Formula	Space group	Case	Method	Remark	Result	observed
an adatom of F on free-standing monolayer 1T-PtSe2	-	-	r2SCAN+rVV10 + SOC	such values missed their lab check	transition level above valence band (+1/0) 0.11 eV; transition level below conduction band (+1/0) 1.28 eV; transition level relative to the vacuum level (+1/0) -5.64 eV; transition level above valence band (0/-1) 0.81 eV; transition level below conduction band (0/-1) 0.59 eV; transition level relative to the vacuum level (0/-1) -4.95 eV	-
α-quartz germanium dioxide	P3₁21	H replacing O	r2SCAN with HSE06 band edges	the host's gap may be too narrow; the carriers probably lie mostly on the host's atoms; this method missed its lab check	transition level above valence band (+1/0) 4.26 eV; transition level below conduction band (+1/0) 1.23 eV; transition level above valence band (0/-1) 4.53 eV; transition level below conduction band (0/-1) 0.96 eV	-
zinc-blende GaAs	F-43m	As on Ga's site, in its lowest form at each charge	DD-r2SCAN	-	transition level above valence band (+1/0) 0.80 eV; pressure coefficient of the transition level's height above the valence band (+1/0) 17 meV/GPa; pressure coefficient of the transition level's depth below the conduction band (+1/0) 97 meV/GPa	-
monoclinic hafnium oxide	-	interstitial C atom	DFT-HSE06	a lower state may be missing; a charge may not be stable; the host's gap may be too narrow; this method missed its lab check	transition level above valence band (+2/+1) 3.56 eV; transition level below conduction band (+2/+1) 2.12 eV; transition level above valence band (+1/0) 3.68 eV; transition level below conduction band (+1/0) 2.00 eV	-
wurtzite GaN	P63mc	As on N's site next to a vacancy of Ga, net spin 1 μB at charge 0 and 0 μB at charge -1	DFT-HSE06	the same atoms are lower as another defect; it has rearranged away from the named sites; one charge is never the lowest (negative U)	transition level above valence band (0/-1) 2.96 eV; transition level below conduction band (0/-1) 0.26 eV	-
YAG garnet	-	In replacing Y	r2SCAN with HSE06 band edges + a polaron self-interaction correction	the host's gap may be too narrow	transition level above valence band (+1/0) 0.95 eV; transition level below conduction band (+1/0) 5.31 eV	-
rhombohedral ZnInGaO₄ (indium gallium zinc oxide)	R3m	vanadium replacing Zn	r2SCAN with HSE06 band edges	less sure for a partly filled d or f shell; the host's gap may be too narrow; this method missed its lab check	transition level above valence band (+2/+1) 2.29 eV; transition level below conduction band (+2/+1) 0.74 eV	-
S-site N in free-standing 1T-ZrS₂ single layer	-	-	r2SCAN+rVV10 + SOC	a shallow level, mostly set by the cell's size; depends on the cell's size; one charge is never the lowest in HSE06 (negative U); such values missed their lab check	transition level above valence band (0/-1) 0.18 eV; transition level below conduction band (0/-1) 1.32 eV; transition level relative to the vacuum level (0/-1) -6.58 eV	-
substitutional defect Mg_Ga in an unsupported GaSe sheet one monolayer thick	-	-	r2SCAN+rVV10	such values missed their lab check	transition level above valence band (+1/0) 0.10 eV; transition level below conduction band (+1/0) 2.49 eV; transition level relative to the vacuum level (+1/0) -5.98 eV; transition level above valence band (0/-1) 0.92 eV; transition level below conduction band (0/-1) 1.67 eV; transition level relative to the vacuum level (0/-1) -5.16 eV	-
isolated hafnium adatom on an unsupported 2H-WSe₂ monolayer	-	-	r2SCAN+rVV10 + SOC	such values missed their lab check	transition level above valence band (+2/+1) -0.85 eV; transition level below conduction band (+2/+1) 2.26 eV; transition level relative to the vacuum level (+2/+1) -5.94 eV	-
hafnon (hafnium silicate)	-	oxygen divacancy (V_O–V_O), most stable configuration of each charge state	DFT-r2SCAN	its two charges lie on unlike sites or axes; not checked against measurements	transition level above valence band (+4/+2) 2.41 eV; pressure coefficient of the transition level's height above the valence band (+4/+2) -16 meV/GPa; pressure coefficient of the transition level's depth below the conduction band (+4/+2) 41 meV/GPa	-
alpha-gallium oxide	R-3c	interstitial Ti atom	DD-RSH-CAM	a lower state may be missing; the guest may have taken a host atom's site; less sure for a partly filled d or f shell; the host's gap may be too wide; this method missed its lab check	transition level above valence band (+4/+3) 4.18 eV; transition level below conduction band (+4/+3) 1.72 eV	-
4H-silicon carbide	-	B replacing C, most stable configuration of each charge state	DFT-HSE06	not checked against measurements	transition level above valence band (0/-1) 0.67 eV; pressure coefficient of the transition level's height above the valence band (0/-1) 3 meV/GPa; pressure coefficient of the transition level's depth below the conduction band (0/-1) -1 meV/GPa	SiC (4H, P63mc): defect level above the valence band 0.65 eV (for B, acceptor, deep boron level)
alpha-silicon nitride	-	interstitial Mn atom	DD-RSH-CAM	a lower state may be missing; less sure for a partly filled d or f shell; this method missed its lab check	transition level above valence band (+2/+1) 4.90 eV; transition level below conduction band (+2/+1) 2.35 eV; transition level above valence band (+1/-1) 5.67 eV; transition level below conduction band (+1/-1) 1.58 eV	-
cubic In₄AsP₃	P-43m	interstitial Cu atom, atomically ordered alloy	r2SCAN+rVV10 with HSE06 band edges + a hydrogenic model with r2SCAN's band mass	a lower state may be missing; less sure for a partly filled d or f shell	transition level above valence band (+1/0) 1.14 eV; transition level below conduction band (+1/0) 0.01 eV	-
AlN (aluminum nitride)	-	Os replacing Al, most stable configuration of each charge state	DFT-r2SCAN	not checked against measurements	transition level above valence band (0/-1) 3.35 eV; pressure coefficient of the transition level's height above the valence band (0/-1) 10 meV/GPa; pressure coefficient of the transition level's depth below the conduction band (0/-1) 32 meV/GPa	-
2H-MoSe2	P63/mmc	Ge on Se's site	G₀W₀@r2SCAN + r2SCAN+rVV10 relaxation energies	not converged with the cell's size; not checked against measurements	transition level above valence band (-1/-2) 1.10 eV	-
Sn_Mo–V_S complex in free-standing monolayer 2H-MoS₂	-	-	dielectric-dependent range-separated hybrid r2SCAN	such values missed their lab check	transition level above valence band (-1/-2) 2.49 eV; transition level below conduction band (-1/-2) 0.26 eV; transition level relative to the vacuum level (-1/-2) -4.17 eV	-
α-alumina	R-3c	Mg–vacancy complex (Mg_Al–V_O), most stable configuration of each charge state	DFT-r2SCAN	not checked against measurements	transition level above valence band (+1/0) 3.06 eV; pressure coefficient of the transition level's height above the valence band (+1/0) -14 meV/GPa; pressure coefficient of the transition level's depth below the conduction band (+1/0) 63 meV/GPa	-
monoclinic ZrO2	P21/c	Re on Zr's site, net spin 0 μB at charge -3 and 1 μB at charge -4, in a metastable form at charge -3	DD-r2SCAN	one charge is never the lowest (negative U); a lower electronic state was found	transition level above valence band (-3/-4) 4.49 eV; transition level below conduction band (-3/-4) 1.52 eV	-
hexagonal lanthanum oxide	P-3m1	Sb replacing La	G₀W₀@r2SCAN + r2SCAN relaxation energies	r2SCAN misplaces the host's 4f levels; the host's gap may be too narrow; not converged with the cell's size; not checked against measurements	transition level above valence band (+2/0) 2.46 eV	-
GaP (gallium phosphide)	-	Ru replacing Ga	G₀W₀@r2SCAN + r2SCAN relaxation energies	less sure for a partly filled d or f shell; a charge may not be stable; not converged with the cell's size; not checked against measurements	transition level above valence band (-1/-2) 2.22 eV	-
zinc blende boron nitride	-	Si replacing B, most stable configuration of each charge state	DD-r2SCAN	not checked against measurements	transition level above valence band (+1/-1) 6.23 eV; pressure coefficient of the transition level's height above the valence band (+1/-1) 11 meV/GPa; pressure coefficient of the transition level's depth below the conduction band (+1/-1) -8 meV/GPa	-
tetragonal perovskite barium titanate	-	interstitial Ni atom	DD-RSH-CAM	the perfect host is probably unstable at 0 K; a lower state may be missing; less sure for a partly filled d or f shell; this method missed its lab check	transition level above valence band (+3/+2) 1.18 eV; transition level below conduction band (+3/+2) 3.16 eV; transition level above valence band (+2/+1) 3.29 eV; transition level below conduction band (+2/+1) 1.05 eV; transition level above valence band (+1/0) 3.64 eV; transition level below conduction band (+1/0) 0.71 eV	-
zircon (ZrSiO₄)	-	La replacing Si	DD-RSH-CAM	less sure for a partly filled d or f shell; this method missed its lab check	transition level above valence band (+3/+2) 1.34 eV; transition level below conduction band (+3/+2) 6.64 eV; transition level above valence band (+2/+1) 1.88 eV; transition level below conduction band (+2/+1) 6.09 eV	-
C	Fd-3m	Ni on C's site, net spin 1 μB at charge +1 and 2 μB at charge 0	DD-r2SCAN	the spin is unsure	transition level above valence band (+1/0) 1.49 eV; transition level below conduction band (+1/0) 4.10 eV	-
lone O adatom on free-standing phosphorene-like (puckered) monolayer GeS	-	-	dielectric-dependent range-separated hybrid r2SCAN	the same atoms are lower as another defect; one charge is never the lowest in HSE06 (negative U); an unsure charge correction; a charge is only barely stable; such values missed their lab check	transition level above valence band (+2/+1) 0.28 eV; transition level below conduction band (+2/+1) 3.18 eV; transition level relative to the vacuum level (+2/+1) -5.86 eV	-
monoclinic HfZrO₄ (HZO)	Pc	Ga replacing Hf, M_tot = 1 μ_B at q = -2, M_tot = 0 μ_B at q = -3	HISS	one charge is never the lowest (negative U); the same atoms are lower as another defect; this method missed its lab check	transition level above valence band (-2/-3) 5.97 eV; transition level below conduction band (-2/-3) 0.52 eV	-
zinc-blende GeSi	F-43m	K on Ge's site	DD-RSH-CAM + a hydrogenic model with r2SCAN's band mass	not converged with the cell's size	transition level above valence band (0/-1) 0.03 eV; transition level below conduction band (0/-1) 0.98 eV	-
substitutional carbon on the chlorine sublattice of an unsupported β-ZrNCl monolayer	-	-	rev-vdW-DF2	such values missed their lab check	transition level above valence band (0/-1) 1.99 eV; transition level below conduction band (0/-1) -0.08 eV; transition level relative to the vacuum level (0/-1) -4.89 eV; transition level above valence band (-1/-2) 3.03 eV; transition level below conduction band (-1/-2) -1.12 eV; transition level relative to the vacuum level (-1/-2) -3.84 eV	-
monoclinic B₄C (boron carbide)	Cm	interstitial Al atom	r2SCAN with HSE06 band edges	a lower state may be missing; an unsure finite-size correction; a charge may not be stable; the host's gap may be too narrow	transition level above valence band (+3/+2) 1.68 eV; transition level below conduction band (+3/+2) 2.12 eV	-
cubic indium oxide	-	O–O complex (Oᵢ–Oᵢ), most stable configuration of each charge state	DFT-HSE06	the pair may not be bound; not checked against measurements	transition level above valence band (+2/+1) 0.69 eV; pressure coefficient of the transition level's height above the valence band (+2/+1) 0 meV/GPa; pressure coefficient of the transition level's depth below the conduction band (+2/+1) 37 meV/GPa	-